[HSE06 on r²SCAN geometries] cubic Si (Fd3̄m), Cr interstitial at the 90° Shockley partial dislocation, Burgers vector 1/6⟨112⟩, line along ⟨110⟩, glide plane (111), core structure: glide set, with the single-period reconstruction, one defect per 15.4 Å of line (remark: the same calculation in r2SCAN missed its lab check; the clean core has a lower form, which was corrected for): binding energy to the dislocation in charge state +1 (positive = attractive) = 0.47 eV
[DFT (PBEsol)] a 6-atom W cluster on bare TiN(100), unreacted with the surface (remark: the same calculation in r2SCAN+rVV10 missed its lab check; a larger cell may hold a lower, longer shape): energy of the heaped or upright form less the flat-lying form = 0.31 eV
[transition-state theory on HSE06-D3(BJ)//r²SCAN+rVV10] hydroxylated monoclinic HfO₂(1̄11) surface with terminal and bridging OH densities of 2.3 and 2.3 nm⁻², respectively, reaction O-MoF5* + H2O → O-MoF4(OH)* + HF (co-reactant's ligand exchange; following O-H* + MoF6 → O-MoF5* + HF; the grafted Mo is bonded to two O of the surface), 1.31 nm² cell (remark: r2SCAN+rVV10 missed its lab check on barriers; a higher saddle may lie on the way; the barrier may be largely the molecule's release from another site; the reference surface relaxed to a lower form): base-10 logarithm of the per-site rate (s⁻¹, per free site) of barrier crossing from the gas at 1 Torr and 400 °C = -3.2, base-10 logarithm of the rate constant (s⁻¹) at 100 °C, with the adsorbed state as the initial state = -13.7, base-10 logarithm of the rate constant (s⁻¹) at 200 °C, with the adsorbed state as the initial state = -8.1, base-10 logarithm of the rate constant (s⁻¹) at 300 °C, with the adsorbed state as the initial state = -4.5, base-10 logarithm of the rate constant (s⁻¹) at 400 °C, with the adsorbed state as the initial state = -1.9
[rev-vdW-DF2//r²SCAN+rVV10] OH-terminated amorphous SiO₂ (4.1 OH nm⁻²), reaction O-[C4H12NSi]* + RuCp2 → O-Ru(C5H5)* + [C4H12NSi]C5H5 (RuCp2 = bis(cyclopentadienyl)ruthenium) at a full inhibitor layer of bis(dimethylamino)dimethylsilane (bound by SiMe2(NMe2)2 + H* → SiC4H12N* + C2H7N; 2.1 per nm²), 1.45 nm² cell (remark: not checked against measurements; a higher saddle may lie on the way; from a constrained structure, not a true saddle; one patch of a glass that a learned potential made; the slab has a lower form): ΔETS (vs. separated reactants) = 3.55 eV, activation barrier from the adsorbed state = 4.24 eV
[RPBE] a 3-atom In cluster on bare NiSi(010), in the setting Pnma, whose b is the shortest axis, lowest form found, unreacted with the surface (remark: the same calculation in r2SCAN+rVV10 missed its lab check; the thin slab distorts; the surface is metastable, as it has a lower form): average adatom–adatom binding energy per atom of the cluster, isolated-adatom reference (positive = attractive) = -0.07 eV, dissociation energy for loss of one atom as an isolated adatom = -0.09 eV, E_bind per atom, free-atom reference (positive = stable) = 2.55 eV
[r²SCAN+rVV10] adsorbed B₂H₆ on bare Mo(110), coverage 0.89 per nm², reacted: split into B2H5 (on Mo) and H (on Mo), 2 B-H bonds opened (remark: this method missed its lab check): reaction energy for chemisorption from the gas, with reaction at the surface (negative = exothermic) = -3.75 eV
[PBE0-D3(BJ) on r²SCAN+rVV10 geometries] glassy GeO₂, reaction Ge-O + H2O → Ge-OH + H-O of one molecule with one Ge-O bond, at one 1.75 Å bond picked as typical, with the attacked Ge bonded to 4 O, and the leaving O to 2 Ge at an angle of 122° to the bond (remark: a learned potential made the glass; the attacked bond doesn't fully break): calculated zone-centre energy gap of the cell at the reaction's saddle point = 5.63 eV, calculated zone-center band gap of the reacted supercell = 5.52 eV
[r²SCAN+rVV10] threefold-coordinated N with a dangling bond (bonded to two Ga and one Al) near Si₃N₄/Al₀.₂₅Ga₀.₇₅N interfaces on polar Al₀.₂₅Ga₀.₇₅N faces, 1.0 Å into the Al0.25Ga0.75N from interface 2, the N face, (000-1), of Al0.25Ga0.75N against Si3N4, total charge 0, reaction: N-H + H′2 → N-H′ + HH′ (remark: one path at one site in one model; an end point may not be fully relaxed; not checked against measurements): relative energy of the initial configuration (zero: neutral passivated defect alone + gaseous H₂) = 0.72 eV